First-principles data

Calculations on orthorhombic LiCaSi2 in Pnma, #62 (r2SCAN structure, axes b < a < c) with LAK + Boltzmann transport with a constant mean free path (remark: the same calculation in r2SCAN missed its lab check; so anisotropic that a polycrystal's value can lie far from the mean) yield a 1/(e·abs(mean RH)) at 295 K of 1.11 ×10²² cm⁻³ and a Hall mobility per nm of mean free path at 295 K of 2.01 cm²/Vs. Calculations on AlH2* → AlH* + H* on Cu(111) with optB88-vdW//rev-vdW-DF2 (remark: this method puts whole depositions too far uphill) yield a reaction energy relative to isolated adsorbed species, without coadsorbate interactions of -0.13 eV. Calculations on pseudomorphic vanadium on tantalum (110) with PBEsol (remark: the same calculation in r2SCAN+rVV10 missed its lab check on wetting) yield an energy per atom to add ML 1, referenced to strain-free bulk metal (negative if wetting) of 0.25 eV, a layer 2 addition energy per atom, relative to the equilibrium bulk metal of 0.00 eV, a layer 3 addition energy per atom, relative to the equilibrium bulk metal of 0.13 eV, a formation energy of the first monolayer per unit area, from the bulk metal and the bare substrate of 0.53 J m⁻² and a first-monolayer subsurface energy relative to the surface overlayer, per atom (negative if burial is favoured) of -0.11 eV. Calculations on the reaction Al* + 3 F* + 3 CH4(g) → Al vacancy + Al(CH3)3(g) + 3 HF(g) at a top Al atom (originally bonded to 5 F) on α-AlF3(11-20) (1.39 nm² cell) with HSE06-D3(BJ)//r2SCAN+rVV10 (remark: r2SCAN+rVV10 missed its lab check on which materials etch) yield an overall reaction energy, normalized per atom removed of 9.48 eV. Calculations on Zn in place of Li at the 180° domain wall on (11-20) in R3c LiNbO3 (the Y wall, charge +1, defect at (0.25, 0.25, 0.25) of the non-polar parent's rhombohedral cell, one defect per 82 Å² of wall) with r2SCAN+rVV10 yield a distance from Zn to its nearest bonded neighbor at the lowest-energy domain-wall site of 1.99 Å, a q_Bader(Zn) at the most stable domain-wall site of 1.38 e, a shortest bond length of Zn in the energetically favoured domain of 2.00 Å and a QB(Zn), lower-energy domain of 1.39 e. With transition-state theory on HSE06-D3(BJ)//r2SCAN+rVV10, we obtain for the reaction O-[C5H13O2Si]* + MoOCl4 → O-MoOCl3* + [C5H13O2Si]Cl at a full inhibitor layer of trimethoxy(propyl)silane (bound by Si(nPr)(OMe)3 + H* → SiC5H13O2* + CH4O; 2.8 per nm²) on amorphous SiO2 with 4.1 OH per nm² (1.45 nm² cell, gas at 10 Pa) (remark: not checked against measurements; one patch of a glass that a learned potential made; the slab has a lower form; with estimated vibrations) an Arrhenius activation energy of the reaction from the adsorbed state at 400 °C of 1.96 eV, a log10 of the first-order rate constant for reaction of the adsorbed species, in s⁻¹, at 400 °C of -2.9, a log10 kr (reverse reaction, kr in s⁻¹) at 400 °C of 2.0 and a lg of the reactive collision probability at the surface at 400 °C of -16.0. With PBEsol + defect scattering theory, we obtain for a substitutional chlorine impurity at the rhodium site in cubic RhAl in Pm-3m, #221 (remark: not checked against measurements) a residual resistivity per atomic percent in the dilute limit of 46.7 μΩ cm per at.%. Calculations on a Ga atom (bonded to 4 O at 1.82 to 1.87 Å) (the 2nd highest in coupling of 3 such) in Ga2O3 (amorphous) (defect-free, quenched sample 2) with r2SCAN (remark: such values missed their lab check; a learned potential made the glass) yield a ⁷¹Ga quadrupolar coupling constant C_Q of -13.5 MHz and an EFG asymmetry parameter η of 0.52. Calculations on B at the coincidence boundary between Ru (0001) and 3C-SiC (111) terminated by Si (one solute atom per 0.76 nm², matched at 4:3 surface cells, rotated by 30°, SiC strained by 1.4% and 1.4%) with r2SCAN (remark: this method missed its lab check; an idealized interface, with no sites tried inside the SiC; a lower, rearranged form isn't counted) yield an effect of solute on work of separation, per solute atom, Rice-Wang (positive = cohesion-enhancing, negative = embrittling), Ru-side fracture surface carrying the solute of 0.27 eV and a work of separation with solute minus that without, per area (solute on the Ru side of the fracture) of 0.06 J m⁻². With ωB97M-V//PBE0-D3(BJ), we obtain for the gas-phase reaction AlH2(NCO) → AlH2 + NCO (remark: not checked against measurements) a bond dissociation enthalpy at 298 K of 524.5 kJ/mol, a Gibbs free energy change of the reaction at 298 K and 1 bar of 479 kJ/mol, a Gibbs free energy change of the reaction at 500 K and 1 bar of 447 kJ/mol and a Gibbs free energy change of the reaction at 700 K and 1 bar of 415 kJ/mol. Calculations on a freestanding ZrO2 membrane with (111) faces and 3 cation layers, derived from the monoclinic P21/c polymorph (bare) with r2SCAN on r2SCAN+rVV10 geometries (remark: not checked against measurements) yield a surface energy (mean of both faces) of 1.32 J m⁻², an excess energy over the monoclinic bulk crystal (space group P21/c) of 680.0 meV per cation and an abs(E_vac(top face) − E_vac(bottom face)) of 0.00 eV. Calculations on the etch step (*Ge)(*GeH)(*Si)SiH + H2O(g) → (*GeH)(*Si)SiH(OH) + *GeH (H2O breaking the Si-Ge back bond) on Si0.5Ge0.5(100)-(2×1), with one H on each dimer atom (at the Si that starts bonded to H at 1.49, Si at 2.36, Ge at 2.40 and Ge at 2.45 Å, whose 2.40 Å bond breaks, 1.22 nm² cell) with r2SCAN+rVV10 (remark: one random arrangement of the alloy) yield a vibrational zero-point correction to ΔE‡ with respect to the pre-reaction adsorption complex of -0.05 eV, a ΔZPE (separated reactants → TS) of 0.00 eV, a zero-point energy term in the adsorption energy of the pre-reaction complex of 0.05 eV and a ZPE correction to the reaction energy (separated reactants → product) of 0.00 eV. Calculations on the unimolecular decomposition of the isolated TiCl2(NH3) cation to TiCl2 + NH3⁺ with ωB97M-V//ωB97X-D3(BJ) (remark: not checked against measurements) yield a D(0 K) of 4.50 eV. Calculations on a freestanding HfO2 membrane with (110) faces and 3 cation layers, derived from the monoclinic P21/c polymorph (bare) with r2SCAN+rVV10 (remark: this method missed its lab check; it may have no barrier to the lower form; only metastable) yield a cation layer 1–2 spacing change vs. bulk (layer 1 on the higher-E_vac side) of -4.9 % and a cation layer 2–3 spacing change vs. bulk (layer 1 on the higher-E_vac side) of -5.5 %. Calculations on gaseous Ru(EtCp)(CO) (name: carbonyl(ethylcyclopentadienyl)ruthenium) with binary-encounter-Bethe (BEB) theory on Hartree-Fock orbitals with an ωB97M-V threshold (remark: not checked against measurements; Hartree-Fock's electronic state may differ from DFT's) yield a total electron impact ionisation cross-section at 8 eV of 0.258 Å², a total electron impact ionisation cross-section at 10 eV of 0.812 Å², a total electron impact ionisation cross-section at 12 eV of 1.98 Å², a total electron impact ionisation cross-section at 15 eV of 4.10 Å², a total electron impact ionisation cross-section at 20 eV of 8.77 Å² and a total electron impact ionisation cross-section at 30 eV of 16.1 Å². Calculations on magnesium at an interstitial site in bixbyite In2O3 (charge +2, no free-carrier scattering, 1e20 defects/cm³) with HSE06 (partly with r2SCAN force constants) + T-matrix and Boltzmann transport (remark: the same calculation in r2SCAN missed its lab check on dopants that give free carriers; the defect's scattering is probably a little low) yield a κL (300 K, massless defect, IFC perturbation only) of 11.0 W/mK. Calculations on a substitutional tin impurity at the boron site in cubic BAs in F-43m, #216 (charge +1, atom: As with 3 B at 2.05 Å and 1 Sn at 2.43 Å, 2.4 Å from the defect) with HSE06 ΔSCF on r2SCAN geometries (remark: such values missed their lab check) yield an As 3d core-level shift relative to the perfect crystal of 0.47 eV. With r2SCAN+rVV10, we obtain for a top Zn atom (originally bonded to 4 Cl) carrying 1 C2H5 (the surface has 1 Cl fewer) on δ-ZnCl2(100) (1.82 nm² cell) a net Bader charge on the Zn atom of 1.07 e, a summed ligand Bader charge of -0.35 e, a distance the Zn atom is displaced outwards of 0.16 Å, a length of the shortest bond between Zn and a surface atom of 2.34 Å and a CN of Zn to the surface (remaining bonds, excluding ligands) of 3. Calculations on dissociative ionization of gas-phase TaCl2Br2 by electron impact to give TaClBr2⁺ + Cl + 2e⁻ with r2SCAN-D4//ωB97X-D3(BJ) (remark: not checked against measurements) yield a thermochemical threshold Eth(0 K) of 11.77 eV. With HISS + transition-state theory with a kT/h prefactor, we obtain for V_O near the a-SiO2/a-InGaZnO4 interface (2.2 Å into the amorphous InGaZnO4 from interface 1, total charge 0, reaction: the O vacancy + H2 → 2 H on its cations) (remark: one path at one site in one model; may include a change elsewhere in the stack; not checked against measurements) a log10 of the zero-point-energy-corrected forward reaction frequency in Hz (s⁻¹) at 125 °C of 3.8, a log10 of the zero-point-energy-corrected forward reaction frequency in Hz (s⁻¹) at 400 °C of 7.8, a log10 of the reverse-reaction rate per second with zero-point vibrational energy correction, 125 °C of 2.5 and a log10 of the reverse-reaction rate per second with zero-point vibrational energy correction, 400 °C of 7.0. Calculations on a C atom (bonded to 2 H and 2 C; one of 2 alike) of intact adsorbed 3-hexyne on clean Mo(110) surface (coverage 0.89 per nm²) with PBEsol ΔSCF on r2SCAN+rVV10 geometries (remark: not checked against measurements) yield a core-level C 1s binding-energy shift (relative to C bonded to 2 H and 2 C in gaseous hexyne, after adding the adsorbate-free surface's work function) of -1.67 eV. With optB88-vdW//rev-vdW-DF2, we obtain for Ir(CH3C(O)CC(CH3)O)(CO)2 adsorbed on Ir(111) precovered with 5.6 CO per nm² (1.61 nm² cell) (remark: the same calculation in rev-vdW-DF2 missed its lab check on clean surfaces) a formation energy relative to Ir(s), CH4(g), H2O(g) and H2(g) of 7.29 eV and an E_ads − E_ads(clean surface), positive if weaker of 0.53 eV. Calculations on the gas-phase dissociative electron attachment e⁻ + BMe(OiPr) → B(OiPr) + CH3⁻ with ωB97M-V//ωB97X-D3(BJ) (remark: not checked against measurements) yield a thermochemical threshold Eth(0 K) of 2.22 eV. With ωB97M(2)//PBE0-D3(BJ), we obtain for the gas-phase reaction Rh(hfac)3 → Rh(hfac)2 + hfac (hfac: hexafluoroacetylacetonato) (remark: not checked against measurements) a bond dissociation enthalpy at 298 K of 327.2 kJ/mol. Calculations on substitutional N on the O site in amorphous In-Ga-O (In:Ga = 1:1) (at an O site originally bonded to Ga at 1.90 Å, Ga at 1.92 Å, In at 2.24 Å) with HSE06 (relaxed in HSE06) (remark: a learned potential made the glass; not checked against measurements, and a related check on crystals missed; one site in one model; may include the glass's own relaxation; includes a lasting rearrangement of the glass) yield an E_CBM - E(+1/0) of 0.56 eV, an E(+1/-1) - E_VBM of 1.90 eV and an E(+1/0) - E_VBM of 2.10 eV. With r2SCAN-D4//ωB97X-D3(BJ), we obtain for the gas-phase dissociative ionization e⁻ + Hf(OMe)4(PH3) → Hf(OMe)3(PH3) + OCH3⁺ (rearranged) + 2 e⁻ (remark: not checked against measurements) a thermochemical threshold Eth(0 K) of 12.17 eV. With ωB97M-V//ωB97X-D3(BJ), we obtain for the gas-phase dissociative ionization e⁻ + GaMe2(CH2Ph) → GaMe(CH2Ph) + CH3⁺ + 2 e⁻ (remark: not checked against measurements) a thermochemical threshold Eth(0 K) of 12.93 eV. With scalar-relativistic PBE0, we obtain for a pair of neutral F and In atoms in vacuum (lowest electronic state found, relative to the separate atoms) (remark: not checked against measurements) an interaction energy at a separation of 1.1 Å of 42.58 eV, an interaction energy at a separation of 1.2 Å of 23.80 eV, an interaction energy at a separation of 1.3 Å of 11.87 eV, an interaction energy at a separation of 1.4 Å of 4.470 eV, an interaction energy at a separation of 1.5 Å of -0.027 eV and an interaction energy at a separation of 1.6 Å of -2.691 eV. Calculations on an In atom (neighbours O at 2.07, 2.14, 2.32 and 2.52 Å; H at 1.69 Å; nearest metal Zn at 3.17 Å; 1.69 Å from the defect) at an O vacancy holding two H (charge 0; as two H on metals; the missing O was bonded to 2 In and 2 Zn; nearest metals In at 2.0 Å, Zn at 2.2 Å, In at 2.3 Å, Zn at 2.5 Å and Zn at 3.5 Å) in reduced-density amorphous InGaZnO4 (ρ = 5.53 g cm⁻³) with r2SCAN (remark: not checked against measurements; a learned potential made the glass; with the core hole its sign may differ) yield an In 1s binding energy shift in the initial-state approximation, relative to the In mean in the pristine film of 0.19 eV and an In 1s BE shift (initial state only, same atom, defective minus pristine) of -0.15 eV. Calculations on the Ru/o-Hf0.5Zr0.5O2/Ru stack in short circuit ((111)-oriented Pca2_1 film, (0001)-oriented metal) (6 cation planes thick, ordered alloy, hcp Ru strained to fit the film, abrupt single-domain model, polarization counted from cubic fluorite, with 1/2 O removed and 1/2 F added for each outermost cation at its top interface, at the bottom electrode) with PBEsol with a finer k-mesh on r2SCAN+rVV10 geometries (remark: the same calculation in r2SCAN+rVV10 missed its lab check; includes any change in the interface's bonding) yield a ΔΦB for electrons (P away from electrode − P toward electrode) of -0.23 eV. With HSE06 (partly with r2SCAN force constants) + T-matrix and Boltzmann transport, we obtain for a substitutional antimony impurity at the aluminum site in zincblende AlP (neutral, 1e20 defects/cm³, 300 K, relaxation-time approximation) (remark: the same calculation in r2SCAN missed its lab check; from a small supercell, whose images affect the defect strongly; rough, as an atom is too loosely held to be harmonic; the force constants are rough) a cut-off frequency below which phonon modes account for 50% of the lattice heat conduction of 4.4 THz and a MFP at the 50% point of the phonon thermal conductivity accumulation function of 33 nm. Calculations on the gas-phase reaction [InMe2I]2 → 2 InMe2I with ωB97M-V//PBE0-D3(BJ) yield a heat of dissociation at 298 K of 113.5 kJ/mol, a Gibbs free energy change of the reaction at 298 K and 1 bar of 59 kJ/mol, a Gibbs free energy change of the reaction at 500 K and 1 bar of 19 kJ/mol and a Gibbs free energy change of the reaction at 700 K and 1 bar of -21 kJ/mol.